Computed values

NaInGeSe4 (space group #14) | r2SCAN+rVV10 | net spin moment 0.00 μ_B/atom
B2 RhBe | DFT-r2SCAN | net spin moment 0.00 μ_B/atom
Ta5Mo2 (space group #12) | DFT-r2SCAN | net spin moment 0.00 μ_B/atom
UNiCuSi2 (space group #119) | DFT-r2SCAN | net spin moment 0.00 μ_B/atom
ErNiIn (space group #189) | DFT-r2SCAN (remark: 4f moments left out) | net spin moment 0.00 μ_B/atom
YScIn (space group #194) | r2SCAN+rVV10 | net spin moment 0.28 μ_B/atom
Hg8Cd7PdO16 (space group #12) | DFT-HSE06 | net spin moment 0.06 μ_B/atom
Pt2Al (space group #51) | DFT-r2SCAN | net spin moment 0.00 μ_B/atom
aluminum orthophosphate (space group #4) | r2SCAN+rVV10 | net spin moment 0.00 μ_B/atom
Ba2SiSe4 (space group #11) | r2SCAN+rVV10 | net spin moment 0.00 μ_B/atom
orthorhombic Sm(CO3)(OH) (space group #19) | DFT-r2SCAN (remark: 4f moments left out) | net spin moment 0.00 μ_B/atom
iron(II) niobate (space group #60) | DFT-r2SCAN (remark: the magnetic order is undecided) | net spin moment 0.44 μ_B/atom
thallium(I) orthoborate (space group #176) | DFT-r2SCAN | net spin moment 0.00 μ_B/atom
NaBiTe2 (space group #141) | DFT-r2SCAN | net spin moment 0.00 μ_B/atom
gold tribromide (space group #14) | r2SCAN+rVV10 | net spin moment 0.00 μ_B/atom
YRh6Sb4 (space group #187) | DFT-r2SCAN | net spin moment 0.00 μ_B/atom